{"formula": "Ir3Sc5", "sg": "No. 193", "case": "neutral vacancy on the Sc sublattice (8-fold site), 32-site supercell, μ_Ir at the Ir-rich limit", "xc": "SevenNet-l3i5 (machine-learned potential)", "formation energy E_f [eV]": 0.68}